First-principles data

Task: estimate the DFT (r2SCAN) result for Y2Rh3Au (space group #166).
Answer: Au quadrupolar coupling magnitude 329 MHz and position of the highest-frequency peak in the gold NQR spectrum 164 MHz

Task: estimate the DFT (r2SCAN) result for Nb2IrB2 (space group Immm).
Answer: Ir quadrupolar coupling magnitude 193 MHz, position of the highest-frequency peak in the iridium NQR spectrum 97.8 MHz and asymmetry parameter η of the B EFG tensor 0.32

Task: estimate the DFT (r2SCAN) result for Ag2BiSbSe4 (space group I-4m2).
Answer: Sb quadrupolar coupling magnitude 46.2 MHz and position of the highest-frequency peak in the antimony NQR spectrum 13.9 MHz

Task: estimate the r²SCAN+rVV10 result for RbAcHgSe3 (space group #11).
Answer: Hg quadrupolar coupling magnitude 139 MHz and position of the highest-frequency peak in the mercury NQR spectrum 70.5 MHz

Q: What does r²SCAN+rVV10 give for NaAu2Sb2 (space group #12)?
A: The Au quadrupolar coupling magnitude is 331 MHz and the position of the highest-frequency peak in the gold NQR spectrum is 181 MHz.

Q: What does DFT (r2SCAN) give for ThIrSi3 (space group #107)?
A: The Ir quadrupolar coupling magnitude is 85.6 MHz and the position of the highest-frequency peak in the iridium NQR spectrum is 42.8 MHz.

Task: estimate the DFT (r2SCAN) result for SrIr4In2Ge4 (space group #121).
Answer: Ir quadrupolar coupling magnitude 317 MHz and position of the highest-frequency peak in the iridium NQR spectrum 159 MHz

Q: What does DFT (r2SCAN) give for Mg2IrH5 (space group #107)?
A: The Ir quadrupolar coupling magnitude is 96.8 MHz and the position of the highest-frequency peak in the iridium NQR spectrum is 48.4 MHz.

Task: estimate the DFT (r2SCAN) result for CoNi4Rh2Ir (space group #10).
Answer: Ir quadrupolar coupling magnitude 98.5 MHz and position of the highest-frequency peak in the iridium NQR spectrum 56.7 MHz

Q: What does DFT (r2SCAN) give for Sr2CeIrO6 (space group #14)?
A: The Ir quadrupolar coupling magnitude is 491 MHz and the position of the highest-frequency peak in the iridium NQR spectrum is 246 MHz.

Task: estimate the DFT (r2SCAN) result for Ca3Ir(CN)3 (space group #176).
Answer: Ir quadrupolar coupling magnitude 571 MHz, position of the highest-frequency peak in the iridium NQR spectrum 285 MHz, electric field gradient V_zz at C -5.07 ×10²¹ V/m² and asymmetry parameter η of the C EFG tensor 0.23

Task: estimate the DFT (r2SCAN) result for double perovskite NaSm2IrO6.
Answer: Ir quadrupolar coupling magnitude 564 MHz and position of the highest-frequency peak in the iridium NQR spectrum 284 MHz